Calculated properties

Compound  Space group  System  Functional  Maximum directional κL at 300 K from the r2SCAN+U phonon Boltzmann transport equation [W/mK]  Directionally averaged isotopically pure lattice thermal conductivity κ_lat at 300 K from the Boltzmann transport equation with r²SCAN+U [W/mK]  Four-phonon scattering fraction for heat-carrying modes at 300 K from the Boltzmann transport equation with r2SCAN+U [%]  Λ50 (r2SCAN+U phonon BTE, 300 K) [nm]  a-axis lattice thermal conductivity κ_lat at 300 K (r2SCAN+U, phonon BTE) [W/mK]  κ_lat,b (300 K, BTE, r²SCAN+U) [W/mK]
BaCu2O4  Fmmm  temperature: 300  r2SCAN+U  31.14  13.96  11.2  17.7  5.97  31.14